PBE+U run on Na4Ti3Mn2O12 (P-3) finished: magnetization M = 0.0 μB per atom
GFN1-xTB (tight binding) run on AlB3N3P (Pmm2) finished: CBM effective mass = 0.71 m₀
DFT-PBEsol run on Cs2AuCoF6 (Fm-3m), in the unit cell of Cs2AgCoF6 finished: density of states within about 0.2 eV of the Fermi energy = 0.984 states/eV per atom, spin polarization near EF = -70.19 %, maximum local spin moment = 2.525 μ_B
WC run on Bi2AlFeO6 (R3) (remark: not the ground state) finished: maximum local spin moment = 3.707 μ_B, VRH shear modulus G = 67.88 GPa, E_VRH = 174.8 GPa, C11 = 274.1 GPa, C12 = 136.0 GPa, C13 = 70.67 GPa
PET-OMat-S (machine-learned potential) run on CdCu3O4 (Pm), ε_biax = +3.6% in the (001) plane finished: V/N = 13 Å^3/atom
PBEsol0 run on diindium tritelluride (In2Te3) (Imm2), +3% [001] uniaxial strain finished: computed smallest valence-to-conduction band gap at the same k-point = 1.274 eV [experimental value: unstrained In2Te3 (F-43m): smallest direct gap 1.14 eV (298 K)]
HSE03 run on InSc2F9 (Cmmm) finished: computed smallest valence-to-conduction band gap at the same k-point = 7.983 eV
DFT-r2SCAN run on CuAl3 (C2/m) finished: minimum Cu–neighbor distance d_min = 2.643 Å
GFN1-xTB (tight binding) run on tin (Sn) (Fm-3m) finished: energy difference ΔE with respect to the P63/mmc phase = -1253 meV atom⁻¹
PET-OMat-S (machine-learned potential) run on Co3NiGeSi3 (R3), +2% biaxial strain in the (0001) plane, other dimensions held finished: elastic strain energy = 11.75 meV atom⁻¹, average in-plane stress (σxx + σyy)/2 (tensile > 0) = 7.812 GPa
DFT-PBEsol run on MgZnSe2 (Pmn2_1) finished: formation energy = -0.9 eV atom⁻¹
DFT (LDA) run on TiSiO4 (P-3m1) (remark: doubtful: it includes the strain energy of another functional's geometry) finished: formation energy = -3.1 eV atom⁻¹
DFT-PBEsol run on Ag3Cu2NiSn2 (Pm), +3% biaxial strain in the (001) plane finished: density of states within about 0.2 eV of the Fermi energy = 0.358 states/eV per atom, elastic strain energy = 12.88 meV atom⁻¹, average in-plane stress (σxx + σyy)/2 (tensile > 0) = 4.334 GPa
MACE-MPA-0 (machine-learned potential) run on AgNi2Al (P3m1), -1.2% biaxial strain in the (10-10) plane finished: elastic strain energy = 2.554 meV atom⁻¹, average in-plane stress (σxx + σyy)/2 (tensile > 0) = -2.537 GPa
DFT-PBEsol run on Cd2ZnSe3 (I-4m2) finished: lattice parameter a = 4.183 Å, c lattice constant = 17.96 Å, theoretical density = 5.572 g/cm3, average distance from each atom to its closest neighbor = 2.547 Å
DFT-PBEsol run on alpha-PbO2-type titania, +2% [010] uniaxial strain, lateral dimensions fixed finished: hole effective mass (harmonic mean over directions) = 1.144 m₀, elastic strain energy = 3.426 meV atom⁻¹, uniaxial stress (tension positive) = 5.785 GPa [experimental value: unstrained TiO2 (anatase, I41/amd): hole mass 0.8 m_e]